Calculated properties

orthorhombic Ni7Ge [Pmm2, No. 25]; PBEsol; formation energy -0.13 eV per atom
triclinic ScICl [P1, No. 1], under biaxial strain of -1.5% in the (001) plane; r2SCAN+D3(BJ); volume 28.6 Å³ per atom
W3Mo5 [Imm2], on the lattice of Nb3Mo5; PBEsol; density of states within about 0.2 eV of the Fermi level 0.560 states/eV per atom
Ta2Sn2S7Se [P3m1], +4.5% shear strain between [11-20] and [1-100]; HSE06; calculated band gap 0.00 eV
Cs2AuRhCl6 [Fm-3m]; rSCAN; volume 26.0 Å³ per atom
orthorhombic Ti3Ga4 [Immm, No. 71]; SevenNet-l3i5 (machine-learned potential); lowest optical phonon at the zone centre (negative if imaginary) 42.82 cm⁻¹
tetragonal KNbO3, +2% (110) biaxial strain, out-of-plane dimension fixed; HSE06; mean distance to the nearest neighbour 2.087 Å; shortest distance from Nb to its first shell of neighbours 1.805 Å; longest distance from Nb to its first shell of neighbours 2.411 Å
orthorhombic BaNi2Zn3 [Cmcm, No. 63]; r²SCAN; longest distance from Zn to its first shell of neighbours 2.795 Å